Simulation summary

germanium vacancy (V_Ge) near the interface of SiO2 with (001)-oriented Si0.5Ge0.5 biaxially strained to match silicon, 2.0 Å deep in Si0.5Ge0.5 from interface 2, site coordinated by 1 Ge and 3 Si by TASK (remark: one site in one model; a metastable level in HSE06; the defect moves or rebonds away from this site; includes a wider rearrangement of the stack; not converged with the cell's size; the same calculation in HSE06 missed its lab check) -> thermodynamic charge transition level ε(0/-1) referenced to the Si0.5Ge0.5 valence band maximum 0.65 eV